charge-compensated La/Ce co-doped polar orthorhombic HfO2 (Pca2_1) with La on 12.5% and Ce on 6.25% of cation sites and vacancies on 3.12% of O sites, zero stress, single Hf26La4Ce2O62 SQS, single domain, axis 1 ∥ long axis, axis 3 ∥ P (fluorite reference) by GGA-PBEsol (remark: not checked against measurements; the polar phase is strongly distorted) → e33 piezoelectric coefficient -0.67 C/m2, e31 piezoelectric coefficient -0.65 C/m2, e32 piezoelectric coefficient -0.73 C/m2, e15 piezoelectric coefficient 0.17 C/m2, e24 piezoelectric coefficient 0.53 C/m2
wurtzite AlN with Zn on 8.33% of the cation sites and Hf on 8.33% of the cation sites, (0001) film at +1% biaxial strain, one quasi-random Al40Zn4Hf4N48 cell, single domain by DFT-LDA (remark: not checked against measurements) → e33 piezoelectric coefficient 2.17 C/m2, e31 piezoelectric coefficient -0.67 C/m2, e15 piezoelectric coefficient -0.28 C/m2, piezoelectric stress constant e31,f of a clamped thin film -1.60 C/m2
wurtzite GaN with Sc on 50% of the cation sites, (0001) film at -2% biaxial strain, one quasi-random Ga24Sc24N48 cell, single domain by r²SCAN (remark: not checked against measurements) → e33 piezoelectric coefficient 1.61 C/m2, e31 piezoelectric coefficient -0.62 C/m2, e15 piezoelectric coefficient -0.29 C/m2, piezoelectric stress constant e31,f of a clamped thin film -1.62 C/m2
wurtzite Al0.75Sc0.25N alloyed with Y at 16.7% of the cation sites, cell and ions relaxed to zero stress, one Al28Sc12Y8N48 SQS cell, single ferroelectric domain by HSE (remark: not checked against measurements) → e33 piezoelectric coefficient 2.56 C/m2, e31 piezoelectric coefficient -0.75 C/m2, e15 piezoelectric coefficient -0.29 C/m2, piezoelectric stress constant e31,f of a clamped thin film -2.48 C/m2
polar orthorhombic (Pca21) HfO2 with La on 6.25% of the cation sites and Nb on 6.25% of the cation sites, zero stress, single Hf28La2Nb2O64 SQS, single domain, axis 1 ∥ long axis, axis 3 ∥ P (fluorite reference) by GGA-PBEsol (remark: not checked against measurements) → e33 piezoelectric coefficient -1.53 C/m2, e31 piezoelectric coefficient -1.85 C/m2, e32 piezoelectric coefficient -1.46 C/m2, e15 piezoelectric coefficient -0.26 C/m2, e24 piezoelectric coefficient 0.73 C/m2
polar orthorhombic (Pca21) ZrO2 with Dy on 12.5% of the cation sites and compensating vacancies on 3.12% of the O sites, stress-free, one quasi-random Zr28Dy4O62 cell, single domain, axis 1 the long one and 3 along the polarization as counted from fluorite by r2SCAN+rVV10 (remark: not checked against measurements; a more distorted form of the stress-free polar phase is lower) → e33 piezoelectric coefficient -1.10 C/m2, e31 piezoelectric coefficient -0.28 C/m2, e32 piezoelectric coefficient -1.27 C/m2, e15 piezoelectric coefficient 0.04 C/m2, e24 piezoelectric coefficient 0.80 C/m2
wurtzite AlN alloyed with B and Gd at 8.33% and 8.33% of the cation sites, respectively, cell and ions relaxed to zero stress, one Al40B4Gd4N48 SQS cell, single ferroelectric domain by r2SCAN+rVV10 (remark: not checked against measurements) → e33 piezoelectric coefficient 1.70 C/m2, e31 piezoelectric coefficient -0.45 C/m2, e15 piezoelectric coefficient -0.33 C/m2, piezoelectric stress constant e31,f of a clamped thin film -1.07 C/m2
wurtzite AlN alloyed with Ca and Zr at 16.7% and 16.7% of the cation sites, respectively, (0001) thin film under -3% biaxial strain, one quasirandom Al32Ca8Zr8N48 supercell, monodomain state by DFT-LDA (remark: not checked against measurements) → e33 piezoelectric coefficient 1.26 C/m2, e31 piezoelectric coefficient -0.94 C/m2, e15 piezoelectric coefficient -0.66 C/m2, piezoelectric stress constant e31,f of a clamped thin film -1.53 C/m2